Computed values

the gas-phase dissociative electron attachment e⁻ + MnH → Mn + H⁻; ωB97M-V//ωB97X-D3(BJ) (remark: not checked against measurements; a ground state's spin is unsure); 0 K thermochemical threshold energy: 0.68 eV
dissociative attachment of an electron to an isolated W(NO) molecule yielding NO⁻ and atomic W; ωB97M-V//ωB97X-D3(BJ) (remark: not checked against measurements; a ground state's spin is unsure; spin-contaminated); 0 K thermochemical threshold energy: 2.57 eV
gas-phase dissociative ionization e⁻ + SiCp → Si + Cp⁺ + 2 e⁻; r2SCAN-D4//ωB97X-D3(BJ) (remark: not checked against measurements); 0 K thermochemical threshold energy: 11.25 eV
electron attachment to an isolated HfCl(OH) molecule with dissociation into neutral HfCl and the OH⁻ anion; PBE0-D3(BJ)//ωB97X-D3(BJ) (remark: not checked against measurements; the spin-orbit correction may lower a closed shell slightly too much); 0 K thermochemical threshold energy: 4.02 eV
gas-phase dissociative electron attachment e⁻ + SiH2(NHtBu)2 → SiH2(NHtBu)⁻ + NHtBu; PBE0-D3(BJ)//ωB97X-D3(BJ) (remark: not checked against measurements); 0 K thermochemical threshold energy: 3.09 eV
gas-phase dissociative electron attachment e⁻ + RhCp(C2H4)(CO) → Rh(C2H4)(CO)⁻ + Cp; ωB97M-V//ωB97X-D3(BJ) (remark: not checked against measurements); 0 K thermochemical threshold energy: 2.13 eV
electron attachment to an isolated TiO(OH) molecule with dissociation into neutral TiO and the OH⁻ anion; PBE0-D3(BJ)//ωB97X-D3(BJ) (remark: not checked against measurements); 0 K thermochemical threshold energy: 2.87 eV
the gas-phase ion-pair formation e⁻ + MeCp → C6H6⁺ (SMILES CC1=CC=C[C]1) + H⁻ + e⁻, parent molecule: methylcyclopentadienyl radical; PBE0-D3(BJ)//ωB97X-D3(BJ) (remark: not checked against measurements; a ground state's spin is unsure); 0 K thermochemical threshold energy: 12.20 eV